DFT results

rev-vdW-DF2 predicts that *N2H4 → *NH2NH + *H on Mo(321) predosed with iodine to 6.3 atoms nm⁻² (1.11 nm² cell) (remark: the barrier may be too high, as the path starts above the reactants' lowest state) has a length of the breaking N-H bond in the transition state of 1.28 Å, an imaginary frequency of the transition state (magnitude, rigid slab) of 989 cm^-1, a net Bader charge of the adsorbate at the transition state of -0.29 e and a zero-point energy correction to the forward activation energy of -0.18 eV.
rev-vdW-DF2 predicts that CH2NH* → CH2N* + H* on Si/Ti-terminated Ti5Si3(0001) (remark: the program warned about an electronic state) has a length of the breaking N-H bond in the transition state of 1.32 Å, an imaginary frequency of the transition state (magnitude, rigid slab) of 1125 cm^-1, a net Bader charge of the adsorbate at the transition state of -1.18 e and a zero-point energy correction to the forward activation energy of -0.18 eV.
rev-vdW-DF2 predicts that the reaction Hf(N(CH3)2)3(NH2)* → Hf(HN(CH3)2)(N(CH3)2)2(NH)* on Hf/N-terminated HfN(100) has a length of the breaking N-H bond in the transition state of 1.35 Å, a forming N-H bond distance at the TS of 1.32 Å, an imaginary frequency of the transition state (magnitude, rigid slab) of 1392 cm^-1, a net Bader charge of the adsorbate at the transition state of -0.72 e and a zero-point energy correction to the forward activation energy of -0.13 eV.